DFT results

Task: estimate the r2SCAN+rVV10 result for an adatom of In on free-standing monolayer 1T-PtSe2.
Answer: charge state with the lowest formation energy at midgap EF 1 e

Q: What does dielectric-dependent range-separated hybrid r2SCAN give for iodine atom replacing sulfur in a free-standing 1T-SnS2 monolayer?
A: The charge state with the lowest formation energy at midgap EF is 1 e, the highest thermodynamically stable charge state is 1 e and the lowest stable charge state is -1 e.

Q: What does r2SCAN+rVV10 give for an adatom of H on free-standing monolayer WS2 (2H) under 2% biaxial tension?
A: The charge state with the lowest formation energy at midgap EF is 1 e.

Q: What does r2SCAN+rVV10 give for Al on Mo's site in free-standing monolayer 2H-MoS2?
A: The charge state with the lowest formation energy at midgap EF is 0.00 e.

Task: estimate the HSE06 result for S at the P site of monolayer black phosphorus (free-standing) (remark: a charge is only barely stable).
Answer: charge state with the lowest formation energy at midgap EF 0.00 e, highest thermodynamically stable charge state 1 e and lowest stable charge state -1 e

Q: What does dielectric-dependent range-separated hybrid r2SCAN give for S site substituted by OH in free-standing 2D 1T-HfS2?
A: The charge state with the lowest formation energy at midgap EF is 1 e, the highest thermodynamically stable charge state is 1 e and the lowest stable charge state is -1 e.

Task: estimate the rev-vdW-DF2 result for an adatom of Pd on free-standing monolayer 2H-MoTe2.
Answer: charge state with the lowest formation energy at midgap EF 0.00 e

Q: What does HSE06 give for Ti adsorbed on free-standing single-layer h-BN?
A: The charge state with the lowest formation energy at midgap EF is 0.00 e, the highest thermodynamically stable charge state is 1 e and the lowest stable charge state is 0.00 e.

Q: What does HSE06 give for Se adatom on free-standing monolayer 2H-WSe2?
A: The charge state with the lowest formation energy at midgap EF is 0.00 e and the only stable charge state is 0.00 e.

Task: estimate the dielectric-dependent range-separated hybrid r2SCAN result for carbon atom replacing sulfur in a free-standing 1T-PtS2 monolayer.
Answer: charge state with the lowest formation energy at midgap EF 0.00 e, highest thermodynamically stable charge state 1 e and lowest stable charge state -1 e

Q: What does HSE06 give for interstitial Co inside the layer in free-standing monolayer 2H-MoSe2 (remark: a charge is only barely stable)?
A: The charge state with the lowest formation energy at midgap EF is 0.00 e, the highest thermodynamically stable charge state is 1 e and the lowest stable charge state is -1 e.

Task: estimate the r2SCAN+rVV10 result for germanium atom replacing selenium in a free-standing InSe monolayer.
Answer: charge state with the lowest formation energy at midgap EF 0.00 e

Task: estimate the dielectric-dependent range-separated hybrid r2SCAN result for nitrogen atom replacing selenium in a free-standing 1T-HfSe2 monolayer.
Answer: charge state with the lowest formation energy at midgap EF -1 e, highest thermodynamically stable charge state 0.00 e and lowest stable charge state -1 e

Q: What does HSE06 give for an adatom of F on free-standing monolayer SnS (puckered)?
A: The charge state with the lowest formation energy at midgap EF is -1 e, the highest thermodynamically stable charge state is 1 e and the lowest stable charge state is -1 e.

Task: estimate the HSE06 result for niobium atom replacing zirconium in a free-standing 1T-ZrS2 monolayer.
Answer: charge state with the lowest formation energy at midgap EF 1 e, highest thermodynamically stable charge state 1 e and lowest stable charge state -1 e